At the HSEsol level, LaMgGa [P-62m] shows a total magnetic moment per atom of 0.0 μB per atom. At the r2SCAN+rVV10 level, Ba$_{2}$Cu$_{2}$S$_{3}$ [C2/m] shows a total magnetic moment per atom of 0.0 μB per atom. At the r2SCAN level, Pr$_{2}$Ni$_{3}$Ge$_{5}$ [Ibam] (remark: 4f moments left out) shows a total magnetic moment per atom of 0.0 μB per atom. According to r2SCAN, LaGd$_{3}$ [P6$_{3}$/mmc] has a total magnetic moment per atom of 6.1 μB per atom. At the r2SCAN level, TbPdTl [P-62m] (remark: 4f moments left out) shows a total magnetic moment per atom of 0.0 μB per atom. At the r2SCAN+rVV10 level, Mg2NCl [R-3m] shows a total magnetic moment per atom of 0.0 μB per atom. At the r2SCAN level, HfCu6Si2 [P4/mmm] shows a total magnetic moment per atom of 0.0 μB per atom. According to r2SCAN, ScZrMnNi$_{3}$ [R3m] has a total magnetic moment per atom of 0.5 μB per atom. According to r2SCANh, orthorhombic Sr$_{2}$Ge has a total magnetic moment per atom of 0.0 μB per atom. At the r2SCAN level, Na$_{6}$Sr$_{18}$MgRu$_{5}$O$_{36}$ [P-3] (remark: the magnetic order is undecided) shows a total magnetic moment per atom of 0.2 μB per atom. At the r2SCAN level, Li$_{8}$Cd [I4/mmm] shows a total magnetic moment per atom of 0.0 μB per atom. At the HSE06 level, Mg2CdSeS2 [Cmc21] shows a total magnetic moment per atom of 0.0 μB per atom.